Simulation summary

Fe-Co-Ga compound Fe2Co3Ga (P4/mmm); DFT-PBEsol; density of states within about 0.2 eV of the Fermi level: 0.497 states/eV per atom; spin polarisation near the Fermi level: -27.97 %; shear modulus (Hill average): 98.18 GPa; Young's modulus (Hill average): 254.6 GPa; elastic constant C11: 281.3 GPa; elastic constant C12: 173.1 GPa
Nb5Te4 (I4/m); DFT-r2SCAN; density of states within about 0.2 eV of the Fermi level: 0.539 states/eV per atom
Eu-Zn compound EuZn3 (Fm-3m); DFT-PBEsol (remark: doubtful); density of states within about 0.2 eV of the Fermi level: 0.800 states/eV per atom; spin polarisation near the Fermi level: 64.28 %
lanthanum rhodium arsenide (LaRh2As2) (P4/nmm), (100) facet, 6.5 Å slab; DFT-PBE; density of states within about 0.2 eV of the Fermi level: 0.702 states/eV per atom
ZrTi2N2O (I4mm); BLYP; density of states within about 0.2 eV of the Fermi level: 0.542 states/eV per atom
copper(001) slab (Fm-3m), 10.9 Å slab; PBEsol+D3(BJ); density of states within about 0.2 eV of the Fermi level: 0.279 states/eV per atom
Nb2MoCN2 (P-6m2); DFT-PBE; density of states within about 0.2 eV of the Fermi level: 0.322 states/eV per atom; shear modulus (Hill average): 192.2 GPa; Young's modulus (Hill average): 477.9 GPa; elastic constant C11: 544.5 GPa; elastic constant C12: 203.9 GPa; elastic constant C13: 147.3 GPa
hafnium titanium nitride (HfTi2N3) (I4/mmm); WC; density of states within about 0.2 eV of the Fermi level: 0.356 states/eV per atom
titanium chromium antimonide (TiCrSb2) (P-3m1), (10-10) facet, 10.5 Å slab; DFT-PBEsol; density of states within about 0.2 eV of the Fermi level: 0.628 states/eV per atom; spin polarisation near the Fermi level: 4.14 %; largest spin moment on one atom: 2.793 μB
Ru-Ni-Al compound RuNiAl2 (P4/mmm); DFT (LDA); density of states within about 0.2 eV of the Fermi level: 0.350 states/eV per atom; mean Fermi velocity: 5.319 10⁵ m/s
tantalum molybdenum nitride (TaMoN2) (P-3m1), (10-10) facet, 7.5 Å slab; optB88-vdW; density of states within about 0.2 eV of the Fermi level: 0.454 states/eV per atom
1T-titanium diselenide (P-3m1), 2D slab, 1L nanosheet; r2SCAN+D3(BJ); density of states within about 0.2 eV of the Fermi level: 0.270 states/eV per atom
NbNiSi (F-43m); DFT-PBEsol; density of states within about 0.2 eV of the Fermi level: 0.919 states/eV per atom; mean Fermi velocity: 3.162 10⁵ m/s
Ta-W compound TaW (Cmmm); RPBE; density of states within about 0.2 eV of the Fermi level: 0.760 states/eV per atom; mean Fermi velocity: 6.236 10⁵ m/s
barium nickel phosphide (BaNi2P2) (I4/mmm); WC; density of states within about 0.2 eV of the Fermi level: 0.732 states/eV per atom
zirconium monosulfide (P4/nmm); DFT-PBE; density of states within about 0.2 eV of the Fermi level: 0.645 states/eV per atom
Ba-Sr-Ga-Al compound BaSrGa3Al (P3m1); DFT-PBEsol; density of states within about 0.2 eV of the Fermi level: 0.559 states/eV per atom
bcc iron; DFT-PBEsol; density of states within about 0.2 eV of the Fermi level: 0.940 states/eV per atom; mean Fermi velocity: 4.111 10⁵ m/s; spin polarisation near the Fermi level: 46.71 %; largest spin moment on one atom: 2.158 μB; vs measured: ordered moment = 2.18 μB (for Fe, net of 3d and 4s parts, neutron diffraction)
NbWS4 (Cm), sheet, 1 layer; DFT-PBE; density of states within about 0.2 eV of the Fermi level: 0.454 states/eV per atom
ScCu2PS2 (I4/mmm), (100) surface, 5.5 Å film; DFT-PBEsol; density of states within about 0.2 eV of the Fermi level: 0.676 states/eV per atom
lautite (CuAsS) (Pnma), (010) facet, 7.7 Å slab; DFT-PBE; density of states within about 0.2 eV of the Fermi level: 0.321 states/eV per atom
Li-Rh compound LiRh (P-6m2), (11-20) facet, 7.9 Å slab; DFT-PBEsol (remark: doubtful); density of states within about 0.2 eV of the Fermi level: 0.909 states/eV per atom
TaSSe (R3m), 2D slab, N = 4 layers; PBE+D3(BJ); density of states within about 0.2 eV of the Fermi level: 0.757 states/eV per atom
MnP-type ZrTe (Pnma), (001) surface, 7.0 Å film; DFT-PBE; density of states within about 0.2 eV of the Fermi level: 0.910 states/eV per atom
tantalum niobium nitride (TaNbN2) (P-6m2), (11-20) facet, 7.4 Å slab; DFT-r2SCAN; density of states within about 0.2 eV of the Fermi level: 0.487 states/eV per atom
RhWO2S2(010) slab (Cmmm), 12.0 Å slab; DFT-PBEsol; density of states within about 0.2 eV of the Fermi level: 0.655 states/eV per atom
Mn2SiGe(100) slab (P2_1), 4.6 Å slab; DFT-PBEsol; density of states within about 0.2 eV of the Fermi level: 0.656 states/eV per atom; spin polarisation near the Fermi level: -12.07 %; largest spin moment on one atom: 2.695 μB
Nb-W-Mo compound NbWMo (Fmm2), (010) facet, 11.3 Å slab; DFT-PBEsol; density of states within about 0.2 eV of the Fermi level: 0.751 states/eV per atom
fluorite-type PtAl2 (Fm-3m), (110) surface, 8.3 Å film; optB86b-vdW; density of states within about 0.2 eV of the Fermi level: 0.440 states/eV per atom
Mo-Re compound MoRe (R-3m), (10-10) facet, 4.8 Å slab; DFT-PBEsol; density of states within about 0.2 eV of the Fermi level: 1.221 states/eV per atom
indium lithium oxide (InLiO), (110) surface slab, ~9 Å thick, indexed on the ordered crystal's axes, outermost In replaced by Au; DFT-PBE; density of states within about 0.2 eV of the Fermi level: 0.189 states/eV per atom
Li-Sn compound Li5Sn2 (R-3m); DFT-r2SCAN; density of states within about 0.2 eV of the Fermi level: 0.157 states/eV per atom